Calculated properties

CsLi2N (P1)
functional: r²SCAN
harmonic average of the effective mass of holes over crystal directions: 1.492 m0

MgCdZn2S4 (I-42m)
functional: PBEsol
harmonic average of the effective mass of holes over crystal directions: 0.427 m0
polycrystalline shear modulus in the Voigt-Reuss-Hill approximation: 24.24 GPa
Hill Young's modulus EH: 65.01 GPa
C11: 85.12 GPa
C12: 58.18 GPa
C13: 58.61 GPa

Ra3CaO4 (Cmmm)
functional: r²SCAN
remark: doubtful
harmonic average of the effective mass of holes over crystal directions: 0.984 m0

SrSnPbTe3 (Imm2)
functional: SCAN+rVV10
harmonic average of the effective mass of holes over crystal directions: 0.173 m0

CsO4I (I41/amd)
functional: SG4
harmonic average of the effective mass of holes over crystal directions: 4.695 m0
frequency of the highest optical mode at Γ in the computed cell: 838.5 cm-1

Li2ZnSnSeTe3 (Cm)
functional: HISS
remark: doubtful
harmonic average of the effective mass of holes over crystal directions: 0.415 m0

Rb6Au2IBr3 (C2)
functional: LDA
harmonic average of the effective mass of holes over crystal directions: 2.124 m0

KPN2 (Fd-3m)
functional: rVV10
remark: doubtful
harmonic average of the effective mass of holes over crystal directions: 0.749 m0